Within r2SCAN+rVV10, a shorted capacitor of wurtzite Al0.67Sc0.33N (0001) between Pt(111) electrodes (8 cation planes thick, ordered alloy with zigzag chains of the rarer cation, at -2% biaxial strain, fcc Pt strained to fit the film, abrupt single-domain model, at the interface that the polarization points away from) (remark: not checked against measurements) is found to have an interfacial Al–Pt contact density (Al in the film, Pt in the electrode) of 18.8 per nm², a minimum distance between Al in the film and Pt in the electrode of 3.04 Å and an average Al(film)–Pt(electrode) contact distance of 3.07 Å.